{"formula": "monoclinic CdSnSbP", "sg": "Cc", "case": "Li_Cd", "xc": "r2SCAN+rVV10 with HSE06 band edges", "(0/-1) charge transition level above the VBM [eV]": 0.02, "(0/-1) charge transition level below the CBM [eV]": 0.57}
{"formula": "rhombohedral BiZnO3", "sg": "R3", "case": "Cl_O, 9b (0.01, 0.31, 0.88)", "xc": "r2SCAN with HSE06 band edges", "remark": "further charges may be stable", "(+1/-1) charge transition level above the VBM [eV]": 0.96, "(+1/-1) charge transition level below the CBM [eV]": 0.51}
{"formula": "MgZn3S4", "sg": "I-42m", "case": "F on S's site", "xc": "r2SCAN with HSE06 band edges", "remark": "further charges may be stable", "(+1/-1) charge transition level above the VBM [eV]": 2.74, "(+1/-1) charge transition level below the CBM [eV]": 0.88}
{"formula": "orthorhombic Mg2(SeO3)F2", "sg": "Pnma", "case": "Sc_Mg", "xc": "r2SCAN with HSE06 band edges", "remark": "further charges may be stable", "(+1/-1) charge transition level above the VBM [eV]": 4.30, "(+1/-1) charge transition level below the CBM [eV]": 2.50}